DFT results

| Formula | Symmetry | System | Functional | Remark | Result |
|---|---|---|---|---|---|
| CaMgRb$_{2}$F$_{6}$ | Fm-3m, #225 | +1% uniaxial strain along [001] | PET-OMat-S (machine-learned potential) | - | energy relative to the unstrained structure 0.429 meV atom⁻¹; stress along the uniaxial loading direction (positive for tension) 0.857 GPa |
| Sr2AlNbO6 | P4/mmm | -1% biaxial strain in the (100) plane | rSCAN | - | energy relative to the unstrained structure 3.252 meV atom⁻¹; direction-averaged in-plane stress σ$_{ip}$ (positive for tension) -4.003 GPa |
| Ni$_{2}$GaSb | Pmn2$_{1}$, #31 | +3.6% biaxial strain in the (001) plane | PET-MAD-S 1.6 (machine-learned potential) | - | energy relative to the unstrained structure 9.545 meV atom⁻¹; direction-averaged in-plane stress σ$_{ip}$ (positive for tension) 2.226 GPa |
| WS$_{2}$ | - | two-dimensional crystal, +3% uniaxial strain along a shortest lattice vector | GFN1-xTB (tight binding) | - | energy relative to the unstrained structure 8.569 meV atom⁻¹; 2D uniaxial stress σ (positive in tension) 2.963 N/m |
| KCuH$_{3}$ | I4/mcm, #140 | +2.4% uniaxial strain along [110] | PBE+D3(BJ) | doubtful: the cells may differ in a second way, such as a distortion that only some of them made, so their differences needn't come from the stated change | energy relative to the unstrained structure -0.985 meV atom⁻¹; stress along the uniaxial loading direction (positive for tension) -0.370 GPa |
| HfZrGe2O8 | P2 | +3.38% shear strain between [010] and [001] | PET-OMAD-S (machine-learned potential) | - | energy relative to the unstrained structure 1.792 meV atom⁻¹; τ 1.506 GPa |
| Sb$_{6}$STe$_{8}$ | - | two-dimensional crystal, +0.8% biaxial strain in its plane | DFT (PBEsol) | - | energy relative to the unstrained structure 0.867 meV atom⁻¹; average in-plane stress σ$_{2D}$ (+ tensile, − compressive) 0.602 N/m |
| 4H-Ge | - | +5.4% shear strain between [1-100] and [11-20] | GFN1-xTB (tight binding) | - | energy relative to the unstrained structure 7.010 meV atom⁻¹; τ 1.629 GPa |
| Pt$_{2}$Si | I4/mmm, #139 | +2.4% biaxial strain in the (110) plane | MACE-MPA-0 (machine-learned potential) | doubtful | energy relative to the unstrained structure 11.81 meV atom⁻¹; direction-averaged in-plane stress σ$_{ip}$ (positive for tension) 5.189 GPa |
| LaFeNi$_{4}$ | P-6m2, #187 | -1.2% biaxial strain in the (11-20) plane | CHGNet 0.3.0 (machine-learned potential) | - | energy relative to the unstrained structure 2.202 meV atom⁻¹; direction-averaged in-plane stress σ$_{ip}$ (positive for tension) -1.984 GPa |
| argutite (GeO$_{2}$) | - | +1.6% uniaxial strain along [100], other dimensions held | DFT (PBEsol) | - | energy relative to the unstrained structure 1.838 meV atom⁻¹; stress along the uniaxial loading direction (positive for tension) 4.497 GPa |
| P-AuBr | - | +1% uniaxial strain along [100] | PBE+D3(BJ) | - | energy relative to the unstrained structure 0.098 meV atom⁻¹; stress along the uniaxial loading direction (positive for tension) 0.128 GPa |
| MgZn2O3 | Cm | +2% biaxial strain in the (010) plane | MACE-MPA-0+D3(BJ) (machine-learned potential) | - | energy relative to the unstrained structure 5.507 meV atom⁻¹; direction-averaged in-plane stress σ$_{ip}$ (positive for tension) 3.715 GPa |
| Ga$_{5}$As$_{4}$Sb | Imm2, #44 | +0.5% biaxial strain in the (010) plane | GFN1-xTB (tight binding) | - | energy relative to the unstrained structure 0.420 meV atom⁻¹; direction-averaged in-plane stress σ$_{ip}$ (positive for tension) 0.538 GPa |
| Co$_{3}$PtNi$_{3}$ | R3m, #160 | +2% uniaxial strain along [0001] | EAM (force field) | - | energy relative to the unstrained structure 3.266 meV atom⁻¹; stress along the uniaxial loading direction (positive for tension) 4.532 GPa |
| SiGe | Cm, #8 | -0.8% biaxial strain in the (010) plane | MACE-MPA-0 (machine-learned potential) | - | energy relative to the unstrained structure 1.438 meV atom⁻¹; direction-averaged in-plane stress σ$_{ip}$ (positive for tension) -1.338 GPa |